{"compound": "KCOF3", "space_group": "P21/c, #14", "method": "r2SCAN meta-GGA", "average K Bader charge [e]": 0.92, "average C Bader charge [e]": 2.44, "average O Bader charge [e]": -1.34, "average F Bader charge [e]": -0.67}
{"compound": "Ag2ZrTeO6", "space_group": "R-3, #148", "method": "r2SCAN meta-GGA", "principal component of the electric field gradient at the silver site [×10²¹ V/m²]": 5.46, "EFG asymmetry parameter η at the Ag site": 0.00, "principal component of the electric field gradient at the zirconium site [×10²¹ V/m²]": -0.058, "EFG asymmetry parameter η at the Zr site": 0.00, "Zr quadrupolar coupling constant CQ (absolute value) [MHz]": 0.245, "maximum zirconium nuclear quadrupole resonance (NQR) frequency [MHz]": 0.073}
{"compound": "Ca2NiPd4As3", "space_group": "P-4m2, #115", "method": "r2SCAN meta-GGA", "mean atoms-in-molecules (AIM) basin volume for Ca [Å^3]": 13.8, "mean atoms-in-molecules (AIM) basin volume for Ni [Å^3]": 14.6, "mean atoms-in-molecules (AIM) basin volume for Pd [Å^3]": 20.0, "mean atoms-in-molecules (AIM) basin volume for As [Å^3]": 20.5}
{"compound": "Cs2MoO2S2", "space_group": "P21/c, #14", "method": "r²SCAN+rVV10", "me* [mₑ]": 4.00}
{"compound": "Ti2Co2In", "space_group": "P4/mbm, #127", "method": "r2SCAN meta-GGA", "enthalpy of formation [eV per atom]": -0.26}
{"compound": "Mg2Rh", "space_group": "Cmcm, #63", "method": "r2SCAN meta-GGA", "reflectance at a wavelength of 450 nm [%]": 47, "reflectance at a wavelength of 550 nm [%]": 56, "reflectance at a wavelength of 633 nm [%]": 62, "reflectance at a wavelength of 650 nm [%]": 63}
{"compound": "CaPtZn2", "space_group": "Cmcm, #63", "method": "r2SCAN meta-GGA", "closest Pt–Zn contact distance [Å]": 2.61, "closest Ca–Pt contact distance [Å]": 2.89}
{"compound": "SO2", "space_group": "Aea2", "method": "r²SCAN+rVV10", "∂Eg/∂p [meV/GPa]": -224, "theoretical ∂Eg/∂(ln V) [eV]": 2.62, "theoretical logarithmic volume derivative of the minimum direct bandgap [eV]": 1.07, "hydrostatic bulk modulus [GPa]": 11.7}
{"compound": "NaPbBiS3", "space_group": "P21/m, #11", "method": "r²SCAN+rVV10", "theoretical direct gap Eg,dir with spin-orbit coupling included [eV]": 0.98}
{"compound": "AgAtCl2", "space_group": "C2/m", "method": "r²SCAN+rVV10", "electron effective mass at 21° from the normal to the ab plane [mₑ]": 0.26, "electron effective mass along b [mₑ]": 0.67, "effective electron mass at 21° to the a direction [mₑ]": 1.0}
{"compound": "Dy3Pt2Ga9", "space_group": "Immm, #71", "method": "r2SCAN meta-GGA", "unscreened Drude plasma frequency ħω_p [eV]": 4.07, "lowest principal unscreened plasma frequency [eV]": 2.80, "energy of the lowest-lying plasmon [eV]": 14.85, "total solar absorptance of an opaque surface [%]": 42, "visible transmittance T_vis at a film thickness of 10 nm [%]": 18, "width of the hyperbolic frequency range [eV]": 0.00}
{"compound": "CaCuBi2", "space_group": "P4/nmm, #129", "method": "r²SCAN+rVV10", "CIE L*": 68, "a* (CIELAB colour)": 22, "b* value": -1, "CIELAB chroma": 22}
{"compound": "MgRhPt", "space_group": "Imma, #74", "method": "r2SCAN meta-GGA", "absorptive part of the interband relative permittivity at 0.5 eV": 113, "absorptive part of the interband relative permittivity at 0.75 eV": 80, "absorptive part of the interband relative permittivity at 1 eV": 58, "absorptive part of the interband relative permittivity at 1.25 eV": 39, "absorptive part of the interband relative permittivity at 1.5 eV": 34, "absorptive part of the interband relative permittivity at 2 eV": 20}
{"compound": "RbLa2Cl8", "space_group": "Cmmm, #65", "method": "r²SCAN+rVV10", "nearest-neighbour spacing d(Cl–Cl) [Å]": 2.63, "closest La–Cl contact distance [Å]": 2.78, "closest Rb–Cl contact distance [Å]": 3.47}
{"compound": "NiAgZn2", "space_group": "P4/mmm, #123", "method": "r2SCAN meta-GGA", "small-sphere absorption in water over the 400–700 nm range [μm²/μm³]": 23, "small-sphere absorption in water over the 700–1350 nm range [μm²/μm³]": 4.1}
{"compound": "LiAuCl4", "space_group": "C2/c, #15", "method": "r²SCAN+rVV10", "theoretical band-gap energy [eV]": 1.64}